Simulation summary

crystal & system & functional & remark & thermochemical threshold at 0 K [eV] \\
\hline
the gas-phase dissociative electron attachment e⁻ + Si(SiMe3)Cl2 → SiCl2 + SiMe3⁻ & - & ωB97M-V//ωB97X-D3(BJ) & not checked against measurements & 0.77 \\
the gas-phase dissociative ionization e⁻ + SnCp(OH) → Sn(OH) + Cp⁺ + 2 e⁻ & - & PBE0-D3(BJ)//ωB97X-D3(BJ) & not checked against measurements & 10.91 \\
gas-phase dissociative electron attachment e⁻ + NHEt → NEt + H⁻ & parent molecule: ethylaminyl radical & B2GP-PLYP-D3(BJ)//ωB97X-D3(BJ) & not checked against measurements & 3.06 \\
the gas-phase dissociative electron attachment e⁻ + Li(O2CH) → Li⁻ + O2CH & - & r2SCAN-D4//ωB97X-D3(BJ) & not checked against measurements & 4.52 \\
the gas-phase ion-pair formation e⁻ + HiPr-amd → (CH3)2CHNC(CH3)NH⁻ + iPr⁺ + e⁻ & parent molecule: N,N'-diisopropylacetamidine & PBE0-D3(BJ)//ωB97X-D3(BJ) & not checked against measurements & 8.77 \\
the gas-phase ion-pair formation e⁻ + SiClBrI → SiClI⁺ + Br⁻ + e⁻ & - & r2SCAN-D4//ωB97X-D3(BJ) & not checked against measurements & 8.04 \\
gas-phase dissociative ionization e⁻ + ZnEt(iPr) → ZnEt⁺ + iPr + 2 e⁻ & - & B2GP-PLYP-D3(BJ)//ωB97X-D3(BJ) & not checked against measurements & 9.47 \\
the gas-phase dissociative ionization e⁻ + VO2Cl → VOCl + O⁺ + 2 e⁻ & - & r2SCAN-D4//ωB97X-D3(BJ) & not checked against measurements & 19.69 \\
Fe(CO)$_4$ + F⁺ + 2e⁻ channel in the electron ionization of gas-phase FeF(CO)$_4$ & - & r2SCAN-D4//ωB97X-D3(BJ) & not checked against measurements; a ground state's spin is unsure & 21.28 \\
the gas-phase dissociative electron attachment e⁻ + CoCp(CNMe) → Co(CNMe)⁻ + Cp & CNMe: methyl isocyanide & B2GP-PLYP-D3(BJ)//ωB97X-D3(BJ) & not checked against measurements; the double hybrid and the other functionals disagree; a ground state's spin is unsure & 4.36 \\
the gas-phase dissociative electron attachment e⁻ + SnH(CF3) → SnH + CF3⁻ & - & ωB97M-V//ωB97X-D3(BJ) & not checked against measurements & 0.57 \\
gas-phase dissociative ionization e⁻ + SiF3(OSiMe3) → SiF3⁺ + OSiMe3 + 2 e⁻ & - & r2SCAN-D4//ωB97X-D3(BJ) & not checked against measurements & 15.21 \\